DFT results

PbSnZnTe3 in Imm2 | r2SCAN meta-GGA | density of states within about 0.2 eV of the Fermi level 0.113 states/eV per atom
argyrodite-type Li6PSe5Cl | DFT-LDA | volume 22.5 Å³ per atom
Sc4YN5 in I4/m, tetragonal | GGA-PBEsol | volume 11.8 Å³ per atom
NpCo2Si2 in I4/mmm | DFT-LDA (remark: not the ground state) | magnetic moment 0.72 μB per atom
Pd4Ge in P4/nbm, tetragonal | r²SCAN+SOC | volume 15.7 Å³ per atom
hexagonal Co3N, (11-20) plane strained biaxially by -1% | GGA-PBEsol | density of states within about 0.2 eV of the Fermi level 1.201 states/eV per atom | spin polarisation near the Fermi level -41.07 % | largest spin moment on one atom 0.825 μB | energy relative to the unstrained cell 2.237 meV/atom | mean in-plane stress, positive in tension -3.989 GPa
C6H5I2N in P2_12_12_1, orthorhombic, (010) plane strained biaxially by -1% | r²SCAN+D3(BJ)-ATM | energy relative to the unstrained cell 0.133 meV/atom | mean in-plane stress, positive in tension -0.118 GPa
TiTaMoCo in F-43m, cubic | r2SCAN meta-GGA | formation energy -0.20 eV per atom
CBr2Se4 in Pna2_1, orthorhombic, uniaxial strain ∥ [010]: +0.75% | r²SCAN+D3(BJ) (remark: doubtful: it relaxed to a cell whose proportions differ from the given one's by over 8%) | computed band gap 1.63 eV
KNiO6I in P312, trigonal, uniaxial strain ∥ [0001]: +2.4% | GGA-PBEsol | volume 14.7 Å³ per atom
Fe3IrSi4 in R3, rhombohedral | r2SCAN meta-GGA | magnetic moment 0.39 μB per atom
AgAu3Al4O8 in R-3m, rhombohedral | GGA-PBEsol (remark: doubtful) | mean electronic relative permittivity 7.963 | long-wavelength refractive index (mean over directions) 2.822